Calculated properties

Within scalar-relativistic MP2, an isolated system of one neutral neon atom and one neutral cobalt atom (lowest electronic state found, relative to the separated-atom limit) (remark: not checked against measurements) is found to have an E_int at R = 1 Å of 42.76 eV, an E_int at R = 1.1 Å of 26.73 eV, an E_int at R = 1.2 Å of 16.93 eV, an E_int at R = 1.3 Å of 10.60 eV, an E_int at R = 1.4 Å of 6.435 eV and an E_int at R = 1.5 Å of 4.204 eV.
Within optB88-vdW//rev-vdW-DF2, MoH₂/Mo(321) (remark: the same calculation in rev-vdW-DF2 missed its lab check) is found to have an E_form (ref. Mo(s), H₂(g)) of -0.77 eV.